[RPBE+D3(BJ)] InTe, 2D sheet: ionization potential = 5.41 eV
[PBE+D3(BJ)] SnS2, 2D sheet: ionization potential = 6.74 eV
[r2SCAN] Zn2PBr, 2D sheet, two monolayers stacked with a 180° twist, bromine above phosphorus (remark: doubtful): ionization potential = 4.45 eV
[PBE] PtS2, 2D sheet: ionization potential = 6.35 eV
[r²SCAN+D3(BJ)] GaSe, sheet, two layers, parallel, Se over a hollow: ionization potential = 5.72 eV
[r²SCAN+D3(BJ)] SnSSe, 2D sheet, parallel bilayer, S-on-S stacking (remark: doubtful): ionization potential = 6.17 eV
[PBE0@PBE] Si3H, sheet: ionization potential = 5.30 eV
[PBE+D3(BJ)] WSTe, 2D sheet, double layer, 180° relative rotation, S facing a hollow of the other layer (remark: doubtful): ionization potential = 3.21 eV